Calculated properties

When a Zn atom (bonded to 4 O; 3.89 Å from the defect) at an O vacancy with one H 2.2 Å away (charge -1; as H on metal; the missing O was bonded to 4 Zn; the metals nearest to the vacant site are Zn at 1.6 Å, Zn at 1.6 Å, Zn at 1.9 Å, Zn at 2.3 Å and Zn at 3.4 Å) in amorphous In-Zn oxide (In:Zn = 1:5) is calculated with LAK on r²SCAN geometries (remark: such values missed their lab check; a learned potential made the glass; it may ionize in a larger cell; metals trap two of the electrons, and in HSE06 such forms are almost never as stable as charge +1), the zinc-67 quadrupolar coupling C_Q is 17.8 MHz.
When a Zn atom (neighbours O at 1.97, 2.04, 2.09 and 2.25 Å; H at 1.73 Å; nearest metal Zn at 3.16 Å; 1.73 Å from the defect) at interstitial H (charge -1; as H on metal; nearest metals Zn at 1.7 Å, In at 2.0 Å, Ga at 3.0 Å, In at 3.3 Å and Zn at 3.4 Å) in non-crystalline In–Ga–Zn oxide with [In]:[Ga]:[Zn] = 3:2:1 is calculated with LAK on r²SCAN geometries (remark: such values missed their lab check; a learned potential made the glass; usually not the lowest form at this charge; includes a lasting rearrangement of the glass; the sign means little, as η is near 1), the zinc-67 quadrupolar coupling C_Q is 7.3 MHz and the ηQ is 0.97.
When a Zn atom (bonded to 4 O; 3.67 Å from the defect) at an O vacancy with one H 2.5 Å away (charge -1; as H on metal; the missing O was bonded to 2 In, 1 Ga and 1 Zn; the metals nearest to the vacant site are In at 1.8 Å, In at 1.9 Å, Ga at 2.3 Å, Zn at 2.5 Å and Zn at 3.7 Å) in amorphous In-Ga-Zn oxide (In:Ga:Zn = 1:3:2) is calculated with HSE06 on r²SCAN geometries (remark: such values missed their lab check; a learned potential made the glass; metals trap two of the electrons, and in HSE06 such forms are almost never as stable as charge +1), the zinc-67 quadrupolar coupling C_Q is 22.1 MHz.
We ran LAK on r²SCAN geometries on a Zn atom (bonded to 5 O; 3.79 Å from the defect) at an O vacancy (charge 0; the missing O was bonded to 2 In and 2 Zn; nearest metals In at 1.5 Å, Zn at 1.8 Å, Zn at 2.2 Å, Ga at 3.0 Å and In at 3.1 Å) in non-crystalline In–Ga–Zn oxide with [In]:[Ga]:[Zn] = 1:1:4 (remark: such values missed their lab check; a learned potential made the glass) and found that its zinc-67 quadrupolar coupling C_Q is -27.9 MHz.
We ran r²SCAN on a Zn atom (bonded to 4 O; 3.70 Å from the defect) at an O vacancy (charge +2; the missing O was bonded to 2 In and 1 Ga; nearest metals Ga at 1.8 Å, In at 2.4 Å, In at 2.6 Å, Zn at 3.2 Å and In at 3.5 Å) in non-crystalline In–Ga–Zn oxide with [In]:[Ga]:[Zn] = 5:1:6 (remark: such values missed their lab check; a learned potential made the glass) and found that its zinc-67 quadrupolar coupling C_Q is 19.7 MHz and its ηQ is 0.80.
We ran r²SCAN with semicore states on a Zn atom (bonded to 4 O at 1.89 to 2.05 Å) (the higher in coupling of 2 such) in Ga-Zn-O in the amorphous phase (Ga:Zn at. ratio 1:1) (pristine structure from quench run 3) (remark: such values missed their lab check; a learned potential made the glass; the sign means little, as η is near 1) and found that its zinc-67 quadrupolar coupling C_Q is -22.1 MHz.
We ran HSE06 on r²SCAN geometries on a Zn atom (bonded to 4 O; 3.64 Å from the defect) at interstitial H (charge -1; as H on metal; nearest metals In at 1.9 Å, In at 2.0 Å, Zn at 2.5 Å, In at 3.0 Å and In at 3.6 Å) in amorphous In-Ga-Zn oxide (In:Ga:Zn = 10:1:1) (remark: such values missed their lab check; a learned potential made the glass; usually not the lowest form at this charge) and found that its zinc-67 quadrupolar coupling C_Q is 22.1 MHz.
We ran LAK on r²SCAN geometries on a Zn atom (bonded to 3 O; to 4 O without the defect; 1.86 Å from the defect) at an O vacancy (charge 0; the missing O was bonded to 1 Ga and 3 Zn; nearest metals Zn at 1.7 Å, Zn at 1.8 Å, Zn at 1.9 Å, Ga at 3.0 Å and Zn at 3.2 Å) in amorphous Ga-Zn oxide (Ga:Zn = 1:2) (remark: such values missed their lab check; a learned potential made the glass; includes a lasting rearrangement of the glass) and found that its zinc-67 quadrupolar coupling C_Q is 12.6 MHz.
We ran HSE06 on r²SCAN geometries on a Zn atom (bonded to 4 O; 2.82 Å from the defect) at interstitial H (charge -1; as H on metal; nearest metals Zn at 1.7 Å, Ga at 1.7 Å, Zn at 2.8 Å, Ga at 3.1 Å and Ga at 3.1 Å) in Ga-Zn-O in the amorphous phase (Ga:Zn at. ratio 5:1) (remark: such values missed their lab check; a learned potential made the glass; usually not the lowest form at this charge) and found that its zinc-67 quadrupolar coupling C_Q is -17.6 MHz.
We ran HSE06 on r²SCAN geometries on a Zn atom (with a share of the trapped electrons; neighbours O at 1.94, 2.03 and 2.03 Å; nearest metal Zn at 2.47 Å; 1.72 Å from the defect) at an O vacancy (charge 0; the missing O was bonded to 5 Zn; nearest metals Zn at 1.7 Å, Zn at 1.8 Å, Zn at 2.0 Å, Zn at 2.1 Å and Zn at 2.5 Å) in In-Zn-O in the amorphous phase (In:Zn at. ratio 1:2) (remark: such values missed their lab check; a learned potential made the glass; it may ionize in a larger cell) and found that its zinc-67 quadrupolar coupling C_Q is -12.7 MHz and its ηQ is 0.78.
When a Zn atom (bonded to 4 O; 3.30 Å from the defect) (the lower in coupling of 2 such) at an O vacancy holding one H (charge -1; as H on metal; the missing O was bonded to 1 Ga and 3 Zn; nearest metals Ga at 1.6 Å, Zn at 1.7 Å, Zn at 2.1 Å, Zn at 2.2 Å and Zn at 3.0 Å) in Ga-Zn-O in the amorphous phase (Ga:Zn at. ratio 1:5) is calculated with HSE06 on r²SCAN geometries (remark: such values missed their lab check; a learned potential made the glass; it may ionize in a larger cell; metals trap two of the electrons, and in HSE06 such forms are almost never as stable as charge +1), the zinc-67 quadrupolar coupling C_Q is -19.0 MHz.
When a Zn atom (bonded to 4 O; 3.07 Å from the defect) at an O vacancy with one H 2.2 Å away (charge -1; as H on metal; the missing O was bonded to 2 Ga and 1 Zn; the metals nearest to the vacant site are Ga at 1.6 Å, Zn at 1.7 Å, Ga at 2.7 Å, Zn at 3.1 Å and Zn at 3.2 Å) in non-crystalline In–Ga–Zn oxide with [In]:[Ga]:[Zn] = 1:1:2 is calculated with LAK on r²SCAN geometries (remark: such values missed their lab check; a learned potential made the glass; metals trap two of the electrons, and in HSE06 such forms are almost never as stable as charge +1; includes a lasting rearrangement of the glass), the zinc-67 quadrupolar coupling C_Q is -21.2 MHz.
We ran LAK on r²SCAN geometries on a Zn atom (bonded to 4 O; 3.77 Å from the defect) at an O vacancy holding one H (charge +1; as H on metal; the missing O was bonded to 1 Ga and 3 Zn; nearest metals Zn at 1.7 Å, Zn at 2.1 Å, Ga at 2.7 Å, Zn at 2.7 Å and Ga at 3.5 Å) in amorphous In-Ga-Zn oxide (In:Ga:Zn = 1:3:6) (remark: such values missed their lab check; a learned potential made the glass) and found that its zinc-67 quadrupolar coupling C_Q is 24.0 MHz.
When a Zn atom (bonded to 3 O at 1.87 to 1.90 Å) in amorphous In-Ga-Zn oxide (In:Ga:Zn = 3:1:1) (defect-free, quenched sample 5) is calculated with r²SCAN with semicore states (remark: such values missed their lab check; a learned potential made the glass), the zinc-67 quadrupolar coupling C_Q is 55.9 MHz.
When a Zn atom (bonded to 4 O; 2.29 Å from the defect) at interstitial H (charge -1; as a hydroxyl; nearest metals Zn at 2.3 Å, Zn at 2.5 Å, Zn at 2.7 Å, In at 2.7 Å and In at 2.7 Å) in amorphous In-Zn oxide (In:Zn = 1:3) is calculated with HSE06 on r²SCAN geometries (remark: such values missed their lab check; a learned potential made the glass; it may ionize in a larger cell; metals trap two of the electrons, and in HSE06 such forms are almost never as stable as charge +1), the zinc-67 quadrupolar coupling C_Q is -18.1 MHz.
We ran LAK on r²SCAN geometries on a Zn atom (neighbours O at 1.90, 1.97, 2.10 and 2.16 Å; nearest metal Zn at 2.74 Å; 2.33 Å from the defect) at an O vacancy (charge +2; the missing O was bonded to 2 In and 1 Zn; nearest metals Zn at 2.3 Å, In at 2.5 Å, In at 2.9 Å, Zn at 3.2 Å and In at 3.2 Å) in In-Zn-O in the amorphous phase (In:Zn at. ratio 5:1) (remark: such values missed their lab check; a learned potential made the glass) and found that its zinc-67 quadrupolar coupling C_Q is 41.3 MHz and its ηQ is 0.72.
When a Zn atom (bonded to 4 O; 3.65 Å from the defect) (the lower in coupling of 2 such) at an O vacancy (charge 0; the missing O was bonded to 1 In and 2 Zn; nearest metals Zn at 1.4 Å, Zn at 1.7 Å, In at 1.9 Å, Zn at 3.4 Å and Zn at 3.5 Å) in In-Zn-O in the amorphous phase (In:Zn at. ratio 1:1) is calculated with LAK on r²SCAN geometries (remark: such values missed their lab check; a learned potential made the glass), the zinc-67 quadrupolar coupling C_Q is -14.5 MHz.
We ran r²SCAN with semicore states on a Zn atom (bonded to 4 O at 1.91 to 2.12 Å) in amorphous In-Ga-Zn oxide (In:Ga:Zn = 2:1:1) (defect-free, quenched sample 8) (remark: such values missed their lab check; a learned potential made the glass; the sign means little, as η is near 1) and found that its zinc-67 quadrupolar coupling C_Q is -22.9 MHz.
We ran LAK on r²SCAN geometries on a Zn atom (bonded to 4 O; 3.25 Å from the defect) at interstitial H (charge +1; as a hydroxyl; nearest metals In at 2.5 Å, Zn at 2.6 Å, In at 2.6 Å, Zn at 2.7 Å and Zn at 2.8 Å) in non-crystalline In–Ga–Zn oxide with [In]:[Ga]:[Zn] = 2:1:3 (remark: such values missed their lab check; a learned potential made the glass) and found that its zinc-67 quadrupolar coupling C_Q is -21.7 MHz.
We ran r²SCAN on a Zn atom (bonded to 4 O; 3.93 Å from the defect) at interstitial H (charge -1; as a hydroxyl; nearest metals In at 2.7 Å, Zn at 2.7 Å, Zn at 2.7 Å, Ga at 2.9 Å and Zn at 3.0 Å) in amorphous In-Ga-Zn oxide (In:Ga:Zn = 2:1:2) (remark: such values missed their lab check; a learned potential made the glass; metals trap two of the electrons, and in HSE06 such forms are almost never as stable as charge +1; includes a lasting rearrangement of the glass) and found that its zinc-67 quadrupolar coupling C_Q is -25.9 MHz and its ηQ is 0.54.
We ran r²SCAN on a Zn atom (bonded to 4 O; 3.33 Å from the defect) at interstitial H (charge +1; as a hydroxyl; nearest metals Ga at 2.4 Å, Zn at 2.6 Å, In at 2.7 Å, Ga at 3.2 Å and Zn at 3.3 Å) in low-density a-InGaZnO4 model with ρ = 4.75 g·cm⁻³ (remark: such values missed their lab check; a learned potential made the glass; includes a lasting rearrangement of the glass) and found that its zinc-67 quadrupolar coupling C_Q is -14.4 MHz and its ηQ is 0.80.
We ran r²SCAN on a Zn atom (bonded to 5 O; to 6 O without the defect; 2.43 Å from the defect) at an O vacancy (charge +2; the missing O was bonded to 2 Ga and 1 Zn; nearest metals Zn at 2.4 Å, Ga at 2.5 Å, Ga at 2.8 Å, Ga at 2.9 Å and Zn at 3.3 Å) in Ga-Zn-O in the amorphous phase (Ga:Zn at. ratio 2:1) (remark: such values missed their lab check; a learned potential made the glass) and found that its zinc-67 quadrupolar coupling C_Q is 26.6 MHz and its ηQ is 0.12.